Relaxed structures from a DFT study of a neutral In atom on Si's site in clean Si(001)-2×1, calculated in a cell of four dimers

They can include metastable forms and reference structures, such as a clean host or a free molecule. Learned potentials proposed many of the starting structures, and made any amorphous part.

A slab (H16InSi111, net moment 1 μB), relaxed in r2SCAN+rVV10 with the first 32 atoms held:
128
Lattice="10.8716 0 0 0 10.8716 0 0 0 32.5" pbc="T T F"
H 3.276 0.558 6
H 8.711 0.558 6
H 4.878 2.16 6
H 10.314 2.16 6
H 0.558 3.276 6
H 5.994 3.276 6
H 2.16 4.878 6
H 7.596 4.878 6
H 3.276 5.994 6
H 8.711 5.994 6
H 4.878 7.596 6
H 10.314 7.596 6
H 0.558 8.711 6
H 5.994 8.711 6
H 2.16 10.314 6
H 7.596 10.314 6
Si 4.077 1.359 6.968
Si 9.513 1.359 6.968
Si 1.359 4.077 6.968
Si 6.795 4.077 6.968
Si 4.077 6.795 6.968
Si 9.513 6.795 6.968
Si 1.359 9.513 6.968
Si 6.795 9.513 6.968
Si 0 0 8.327
Si 5.436 0 8.327
Si 2.718 2.718 8.327
Si 8.154 2.718 8.327
Si 0 5.436 8.327
Si 5.436 5.436 8.327
Si 2.718 8.154 8.327
Si 8.154 8.154 8.327
Si 1.36 1.359 9.682
Si 6.796 1.358 9.685
Si 4.076 4.078 9.685
Si 9.512 4.077 9.682
Si 1.359 6.795 9.686
Si 6.795 6.794 9.682
Si 4.076 9.513 9.682
Si 9.513 9.513 9.686
Si 2.718 0 11.039
Si 8.154 0 11.046
Si 0 2.718 11.037
Si 5.436 2.717 11.041
Si 2.717 5.436 11.046
Si 8.153 5.436 11.04
Si 0.001 8.154 11.046
Si 5.436 8.153 11.036
Si 4.076 1.358 12.398
Si 9.518 1.362 12.4
Si 1.354 4.073 12.401
Si 6.795 4.076 12.398
Si 4.081 6.798 12.399
Si 9.51 6.792 12.401
Si 1.363 9.515 12.401
Si 6.79 9.509 12.399
Si 0.005 0.004 13.761
Si 5.434 0 13.757
Si 2.712 2.711 13.757
Si 8.161 2.724 13.757
Si 5.436 5.434 13.756
Si 10.867 5.433 13.76
Si 8.146 8.148 13.759
Si 2.728 8.161 13.759
Si 1.363 1.355 15.132
Si 6.803 1.358 15.102
Si 4.066 4.077 15.105
Si 9.511 4.079 15.133
Si 1.363 6.797 15.102
Si 6.793 6.783 15.125
Si 4.08 9.521 15.13
Si 9.509 9.514 15.104
Si 5.436 2.717 16.442
Si 2.719 -0.001 16.507
Si 8.159 0.002 16.468
Si 0.002 2.718 16.489
Si 2.708 5.437 16.467
Si 8.152 5.436 16.503
Si 5.439 8.15 16.478
Si 0.001 8.155 16.451
Si 9.517 1.348 17.842
Si 4.103 1.378 17.83
Si 1.356 4.087 17.845
Si 6.77 4.056 17.828
Si 4.061 6.795 17.823
Si 9.537 6.814 17.837
Si 1.336 9.492 17.843
Si 6.817 9.502 17.826
Si 8.115 2.68 19.183
Si 2.763 2.764 19.181
Si 5.41 5.43 19.169
Si 10.867 5.455 19.219
Si 2.671 8.112 19.203
Si 8.214 8.189 19.209
Si 5.463 10.865 19.165
Si 10.868 10.856 19.222
Si 1.408 1.373 20.483
Si 9.454 4.076 20.5
Si 6.817 6.791 20.457
Si 4.04 9.529 20.464
Si 6.829 1.283 20.56
Si 4.053 4.143 20.582
Si 1.338 6.776 20.657
Si 9.545 9.521 20.676
Si 5.423 8.142 21.732
Si 0.001 2.726 21.775
Si 8.109 5.467 21.909
Si 2.719 10.862 21.888
Si 8.167 0.028 22.015
Si 2.709 5.414 22.015
Si 0.041 8.167 22.057
In 5.427 2.682 22.176
Si 4.138 6.853 23.236
Si 6.663 9.519 23.221
Si 9.578 1.462 23.291
Si 1.367 3.924 23.303
Si 9.465 6.831 23.327
Si 1.55 9.406 23.373
Si 3.788 1.337 23.582
Si 7.109 3.986 23.571
Si 0.724 0.599 24.083
Si 10.231 4.759 24.092
Si 6.143 5.984 24.082
Si 4.568 10.127 24.133
Si 7.611 7.744 24.414
Si 3.17 8.388 24.799
Si 2.098 2.278 24.915
Si 8.826 3.104 24.891

A slab (H16InSi111, net moment 1 μB), relaxed in r2SCAN+rVV10 with the first 32 atoms held:
128
Lattice="10.8716 0 0 0 10.8716 0 0 0 32.5" pbc="T T F"
H 3.276 0.558 6
H 8.711 0.558 6
H 4.878 2.16 6
H 10.314 2.16 6
H 0.558 3.276 6
H 5.994 3.276 6
H 2.16 4.878 6
H 7.596 4.878 6
H 3.276 5.994 6
H 8.711 5.994 6
H 4.878 7.596 6
H 10.314 7.596 6
H 0.558 8.711 6
H 5.994 8.711 6
H 2.16 10.314 6
H 7.596 10.314 6
Si 4.077 1.359 6.968
Si 9.513 1.359 6.968
Si 1.359 4.077 6.968
Si 6.795 4.077 6.968
Si 4.077 6.795 6.968
Si 9.513 6.795 6.968
Si 1.359 9.513 6.968
Si 6.795 9.513 6.968
Si 0 0 8.327
Si 5.436 0 8.327
Si 2.718 2.718 8.327
Si 8.154 2.718 8.327
Si 0 5.436 8.327
Si 5.436 5.436 8.327
Si 2.718 8.154 8.327
Si 8.154 8.154 8.327
Si 1.359 1.359 9.682
Si 6.794 1.359 9.687
Si 4.077 4.077 9.681
Si 9.512 4.077 9.683
Si 1.359 6.794 9.687
Si 6.795 6.795 9.681
Si 4.077 9.512 9.683
Si 9.513 9.513 9.685
Si 2.717 0 11.039
Si 8.155 -0.001 11.046
Si 0 2.717 11.038
Si 5.432 2.722 11.042
Si 2.722 5.432 11.042
Si 8.153 5.437 11.04
Si -0.001 8.155 11.047
Si 5.437 8.153 11.038
Si 4.071 1.361 12.397
Si 9.517 1.361 12.401
Si 1.362 4.07 12.397
Si 6.792 4.082 12.399
Si 4.083 6.792 12.397
Si 9.51 6.792 12.402
Si 1.362 9.516 12.403
Si 6.792 9.509 12.401
Si 5.433 0.006 13.75
Si 0.003 0.004 13.766
Si 2.707 2.707 13.766
Si 8.155 2.726 13.751
Si 0.006 5.432 13.75
Si 5.439 5.44 13.768
Si 8.145 8.146 13.765
Si 2.728 8.153 13.752
Si 6.796 1.364 15.101
Si 4.069 4.072 15.106
Si 9.519 4.078 15.11
Si 1.365 6.795 15.102
Si 6.795 6.794 15.145
Si 4.082 9.516 15.11
Si 9.509 9.511 15.11
Si 1.354 1.353 15.15
Si 8.15 0.005 16.462
Si 5.435 2.717 16.456
Si 10.847 2.721 16.497
Si 2.712 5.433 16.461
Si 8.181 5.431 16.488
Si 0.003 8.152 16.457
Si 5.434 8.178 16.49
Si 2.723 10.845 16.495
Si 4.091 1.352 17.818
Si 1.354 4.081 17.829
Si 6.802 4.064 17.809
Si 4.069 6.795 17.81
Si 9.541 6.815 17.847
Si 9.487 1.338 17.857
Si 1.34 9.483 17.853
Si 6.82 9.533 17.853
Si 2.708 2.696 19.127
Si 5.495 5.488 19.107
Si 5.456 0.02 19.212
Si 8.088 2.674 19.215
Si 0.014 5.454 19.218
Si 2.674 8.085 19.205
Si 8.228 8.216 19.22
Si 10.842 10.839 19.223
Si 6.824 6.834 20.441
Si 1.361 1.371 20.452
Si 9.476 4.063 20.477
Si 4.042 9.5 20.459
Si 6.79 1.32 20.686
In 4.122 4.102 20.717
Si 1.329 6.782 20.681
Si 9.539 9.528 20.687
Si 2.722 0.015 21.805
Si 0.005 2.74 21.801
Si 8.096 5.433 21.828
Si 5.409 8.13 21.786
Si 8.186 0.011 22.067
Si 0.028 8.177 22.067
Si 5.528 2.594 22.209
Si 2.605 5.51 22.189
Si 9.557 1.497 23.34
Si 9.474 6.73 23.304
Si 4.038 6.941 23.349
Si 6.739 9.446 23.292
Si 3.953 1.319 23.39
Si 1.35 3.934 23.383
Si 7.004 3.954 23.409
Si 1.553 9.487 23.356
Si 0.744 0.675 24.072
Si 6.02 5.946 24.054
Si 10.185 4.674 24.163
Si 4.677 10.134 24.154
Si 7.61 7.59 24.407
Si 2.285 2.262 24.8
Si 8.644 3.097 24.87
Si 3.152 8.539 24.864

A slab (H16InSi111, net moment 1 μB), relaxed in r2SCAN+rVV10 with the first 32 atoms held:
128
Lattice="10.8716 0 0 0 10.8716 0 0 0 32.5" pbc="T T F"
H 3.276 0.558 6
H 8.711 0.558 6
H 4.878 2.16 6
H 10.314 2.16 6
H 0.558 3.276 6
H 5.994 3.276 6
H 2.16 4.878 6
H 7.596 4.878 6
H 3.276 5.994 6
H 8.711 5.994 6
H 4.878 7.596 6
H 10.314 7.596 6
H 0.558 8.711 6
H 5.994 8.711 6
H 2.16 10.314 6
H 7.596 10.314 6
Si 4.077 1.359 6.968
Si 9.513 1.359 6.968
Si 1.359 4.077 6.968
Si 6.795 4.077 6.968
Si 4.077 6.795 6.968
Si 9.513 6.795 6.968
Si 1.359 9.513 6.968
Si 6.795 9.513 6.968
Si 0 0 8.327
Si 5.436 0 8.327
Si 2.718 2.718 8.327
Si 8.154 2.718 8.327
Si 0 5.436 8.327
Si 5.436 5.436 8.327
Si 2.718 8.154 8.327
Si 8.154 8.154 8.327
Si 1.358 1.358 9.682
Si 6.793 1.364 9.686
Si 4.081 4.076 9.687
Si 9.508 4.078 9.679
Si 1.36 6.796 9.689
Si 6.796 6.79 9.679
Si 4.075 9.512 9.682
Si 9.514 9.514 9.689
Si 8.156 0.01 11.043
Si 10.863 2.717 11.03
Si 2.727 5.438 11.043
Si 8.154 5.436 11.042
Si 5.434 8.145 11.03
Si 2.716 10.869 11.041
Si 5.434 2.717 11.056
Si 0.001 8.155 11.055
Si 4.068 1.35 12.412
Si 9.517 1.367 12.41
Si 1.354 4.072 12.376
Si 6.799 4.082 12.41
Si 4.085 6.799 12.411
Si 9.51 6.791 12.41
Si 1.364 9.518 12.417
Si 6.79 9.508 12.374
Si 2.681 2.707 13.748
Si 0.018 5.427 13.747
Si 8.139 8.167 13.743
Si 5.43 10.838 13.748
Si 0.003 0.009 13.778
Si 8.163 2.732 13.773
Si 5.444 5.441 13.775
Si 2.731 8.162 13.777
Si 6.791 1.334 15.08
Si 4.045 4.067 15.082
Si 9.543 4.09 15.132
Si 1.365 6.794 15.114
Si 6.802 6.823 15.13
Si 9.504 9.511 15.112
Si 1.352 1.36 15.169
Si 4.082 9.512 15.169
Si 5.344 2.624 16.362
Si 8.237 5.523 16.438
Si 10.86 2.719 16.543
Si 2.716 5.426 16.469
Si 5.437 8.143 16.543
Si 0.011 8.167 16.465
Si 2.708 10.862 16.545
Si 8.144 10.869 16.465
Si 9.493 1.307 17.87
Si 4.09 1.374 17.873
Si 1.379 4.099 17.866
In 6.77 4.057 17.897
Si 4.029 6.775 17.873
Si 9.557 6.841 17.862
Si 1.331 9.485 17.876
Si 6.816 9.536 17.864
Si 5.459 0.016 19.233
Si 2.77 2.781 19.232
Si 0.008 5.442 19.23
Si 2.642 8.088 19.238
Si 8.199 8.207 19.227
Si 10.848 10.835 19.242
Si 8.173 2.53 19.36
Si 5.3 5.509 19.373
Si 1.361 1.397 20.475
Si 9.5 4.04 20.508
Si 6.794 6.866 20.521
Si 4.047 9.488 20.472
Si 1.325 6.749 20.715
Si 9.52 9.52 20.715
Si 6.772 1.276 20.764
Si 4.047 4.098 20.76
Si 2.696 -0.001 21.786
Si 8.127 5.431 21.807
Si 0.014 2.726 21.868
Si 5.419 8.198 21.875
Si 5.423 2.7 22.116
Si 10.857 8.132 22.112
Si 2.677 5.416 22.17
Si 8.146 10.824 22.17
Si 3.929 1.305 23.333
Si 6.923 4.074 23.347
Si 1.503 9.507 23.329
Si 9.496 1.501 23.38
Si 1.371 3.897 23.445
Si 9.362 6.743 23.354
Si 4.051 6.947 23.38
Si 6.828 9.329 23.462
Si 0.686 0.684 24.095
Si 10.163 4.685 24.126
Si 6.112 6.126 24.105
Si 4.756 10.128 24.116
Si 2.298 2.201 24.832
Si 8.556 3.148 24.821
Si 3.128 8.598 24.829
Si 7.726 7.634 24.851

A slab (H16InSi111), relaxed in r2SCAN+rVV10 with the first 32 atoms held:
128
Lattice="10.8716 0 0 0 10.8716 0 0 0 32.5" pbc="T T F"
H 3.276 0.558 6
H 8.711 0.558 6
H 4.878 2.16 6
H 10.314 2.16 6
H 0.558 3.276 6
H 5.994 3.276 6
H 2.16 4.878 6
H 7.596 4.878 6
H 3.276 5.994 6
H 8.711 5.994 6
H 4.878 7.596 6
H 10.314 7.596 6
H 0.558 8.711 6
H 5.994 8.711 6
H 2.16 10.314 6
H 7.596 10.314 6
Si 4.077 1.359 6.968
Si 9.513 1.359 6.968
Si 1.359 4.077 6.968
Si 6.795 4.077 6.968
Si 4.077 6.795 6.968
Si 9.513 6.795 6.968
Si 1.359 9.513 6.968
Si 6.795 9.513 6.968
Si 0 0 8.327
Si 5.436 0 8.327
Si 2.718 2.718 8.327
Si 8.154 2.718 8.327
Si 0 5.436 8.327
Si 5.436 5.436 8.327
Si 2.718 8.154 8.327
Si 8.154 8.154 8.327
Si 6.798 1.34 9.679
Si 1.359 1.359 9.69
Si 4.077 4.077 9.691
Si 9.532 4.073 9.671
Si 1.34 6.798 9.679
Si 6.795 6.795 9.683
Si 4.073 9.532 9.671
Si 9.513 9.512 9.697
Si 5.438 2.69 11.039
Si 2.69 5.438 11.039
Si 8.182 5.434 11.025
Si 5.434 8.182 11.025
Si 2.72 0.002 11.06
Si 0.002 2.72 11.06
Si 10.869 8.151 11.075
Si 8.151 10.869 11.074
Si 6.883 3.999 12.305
Si 3.999 6.883 12.305
Si 4.071 1.357 12.431
Si 9.526 1.356 12.426
Si 1.357 4.071 12.431
Si 9.502 6.789 12.432
Si 1.356 9.526 12.426
Si 6.789 9.502 12.432
Si 0.006 0.006 13.812
Si 2.679 2.679 13.808
Si 8.17 2.726 13.801
In 5.446 5.446 13.836
Si 10.866 5.43 13.792
Si 2.725 8.17 13.801
Si 8.166 8.166 13.811
Si 5.43 10.866 13.792
Si 6.789 1.368 15.133
Si 1.368 6.788 15.133
Si 9.521 9.521 15.135
Si 1.343 1.343 15.188
Si 3.975 3.975 15.227
Si 9.512 4.092 15.186
Si 4.092 9.513 15.186
Si 6.89 6.89 15.288
Si 8.148 0.005 16.491
Si 5.421 2.687 16.526
Si 2.688 5.421 16.526
Si 0.005 8.149 16.491
Si 10.869 2.725 16.567
Si 8.189 5.454 16.605
Si 5.454 8.189 16.605
Si 2.725 10.869 16.567
Si 9.481 1.338 17.885
Si 4.111 1.359 17.924
Si 1.36 4.111 17.924
Si 6.766 4.054 17.882
Si 4.055 6.765 17.882
Si 9.572 6.82 17.925
Si 1.337 9.481 17.885
Si 6.819 9.573 17.925
Si 10.85 10.85 19.247
Si 5.46 0.025 19.307
Si 8.09 2.664 19.254
Si 2.776 2.775 19.257
Si 5.415 5.415 19.255
Si 0.025 5.459 19.305
Si 2.664 8.091 19.253
Si 8.218 8.219 19.258
Si 1.38 1.38 20.492
Si 9.476 4.053 20.511
Si 6.82 6.819 20.492
Si 4.053 9.476 20.512
Si 4.102 4.099 20.731
Si 1.353 6.777 20.749
Si 9.538 9.541 20.731
Si 6.777 1.354 20.751
Si 0 2.716 21.832
Si 8.145 5.439 21.841
Si 5.439 8.143 21.841
Si 2.714 10.87 21.832
Si 8.16 0.006 22.143
Si 2.73 5.436 22.146
Si 0.004 8.159 22.139
Si 5.437 2.731 22.15
Si 3.922 1.358 23.373
Si 9.52 1.516 23.384
Si 1.359 3.923 23.373
Si 6.947 4.088 23.394
Si 9.358 6.8 23.376
Si 4.089 6.942 23.393
Si 6.798 9.36 23.376
Si 1.511 9.52 23.383
Si 0.707 0.708 24.119
Si 10.173 4.742 24.109
Si 6.148 6.148 24.136
Si 4.735 10.169 24.103
Si 2.278 2.279 24.834
Si 8.608 3.172 24.835
Si 7.722 7.724 24.846
Si 3.167 8.603 24.83
